First-principles data

PBEsol on r2SCAN+rVV10 geometries run on free-standing HfO2 slab (parent phase: monoclinic P21/c, orientation: (001), cation layers: 6), 2×1 cell, bare, doped with 2 In for Hf and 1 O vacancy per 53 Å² cell, dopants in the middle layers (remark: not checked against measurements) finished: solution energy (taking up bixbyite In2O3 and giving off monoclinic HfO2) = 1.001 eV per In, magnitude of the change on doping in the vacuum-level step = 0.47 eV
r2SCAN+rVV10 run on unsupported (0001) nanosheet of 7 cation layers taken from the wurtzite polymorph of AlN (P6_3mc), 2×2 cell, with 3 × (OH⁻ added on the positive face and H⁺ added on the negative face), doped with 1 In for Al per 33 Å² cell, dopants in the middle layers (remark: not checked against measurements) finished: solution energy (taking up wurtzite InN and giving off wurtzite AlN) = 0.764 eV per In
r2SCAN on r2SCAN+rVV10 geometries run on unsupported (100) thin film of β-phase (C2/m) Ga2O3 with a thickness of 6 cation layers, indexed on a 12.2 × 3.0 × 5.8 Å cell, 2×1 cell, bare, doped with 1 In for Ga per 35 Å² cell, dopants in the second cation layer (remark: not checked against measurements) finished: solution energy (taking up bixbyite In2O3 and giving off β-Ga2O3) = 0.284 eV per In, change on doping in the vacuum-level step (face near the dopants minus far face) = -0.17 eV
one-shot HSE06 on r2SCAN+rVV10 orbitals and geometries run on 6-cation-layer rutile (P42/mnm) TiO2(110) slab in vacuum, 2×1 cell, bare, doped with 2 In for Ti and 1 O vacancy per 38 Å² cell, dopants in the outermost cation layer (remark: not checked against measurements) finished: solution energy (taking up bixbyite In2O3 and giving off rutile TiO2) = 0.871 eV per In
r2SCAN+rVV10 run on free-standing Hf0.5Zr0.5O2 slab (parent phase: monoclinic P21/c, orientation: (-111), cation layers: 6), Hf and Zr in alternate planes, bare, doped with 2 In for Hf and 1 O vacancy per 44 Å² cell, dopants in the middle layers (remark: not checked against measurements) finished: solution energy (taking up bixbyite In2O3 and giving off monoclinic HfO2) = 1.047 eV per In, magnitude of the change on doping in the vacuum-level step = 0.13 eV
PBEsol on r2SCAN+rVV10 geometries run on unsupported (10-10) nanosheet of 6 cation layers taken from the wurtzite polymorph of ZnO (P6_3mc), 2×1 cell, bare, doped with 1 In for Zn and 1 N for O per 34 Å² cell, dopants in the outermost cation layer (remark: not checked against measurements) finished: solution energy (taking up bixbyite In2O3 and NH3 and giving off wurtzite ZnO and H2O) = 1.323 eV per In, change on doping in the vacuum-level step (face near the dopants minus far face) = -0.06 eV